First-principles data

Cd2SSe (space group P-4m2) / PBEsol / computed widest gap in the density of states around EF 0.682 eV / computed energy gap between occupied and unoccupied states 0.682 eV
SrLa2P2N6 (space group P-1), neutral P vacancy, 33-atom cell / r²SCAN+D4 / total magnetization of the cell 1 Bohr magnetons / largest atomic spin magnetic moment 0.191 Bohr magnetons